DFT results

We ran r2SCAN on the Ba₅Sr₄Mg (110) surface [P4/mmm, tetragonal] (12.3 Å thick film) and found that its average distance from each atom to its closest neighbor is 4.136 Å, its height difference between the highest and lowest nuclei in the film is 9.772 Å and its separation of the closest pair of atoms is 3.618 Å.
We ran PBEsol on O-site F (F_O) (6-fold site) in Ba₂EuTaO₆ [I4/m, tetragonal] (1 out of 18) (remark: doubtful: the run may have ended in a false, metastable or unconverged electronic or spin state) and found that its D(E) averaged from about 0.4 eV below to about 0.4 eV above EF is 0.760 states/eV per atom and its maximum spin magnetic moment on a single atom is 6.194 μ_B.